amorphous SiBCN with 8% H and one added Ir atom, energetically preferred site of each cell, arithmetic mean over cells by r2SCAN+rVV10 on r2SCAN geometries (remark: not checked against measurements; the glass is a bond-switching model; the guest binds to a flaw of the glass in some cells; an electronic state is unsure; a charge between them is left out, as it didn't stay on the guest) => charge-state transition level (−/+) referenced to the VBM 0.99 eV